Calculations on silver selenide (AgSe) (space group R-3m, no. 166) with r²SCAN+D4 yield an E_form of 0.01 eV per atom.
Calculations on vanadium osmium boride (VOs3B4) (space group P-6m2, no. 187) with DFT (r2SCAN) yield an E_form of -0.26 eV per atom.
As measured, CuFeO2 (R-3m) has a formation enthalpy of -127.3 kcal/mol (single crystal, 298 K). With r²SCAN+U, we obtain for delafossite copper(I) ferrite an E_form of -1.26 eV per atom.
With DFT (r2SCAN), we obtain for Fe11Co12B6 (space group Fm-3m) an E_form of -0.10 eV per atom.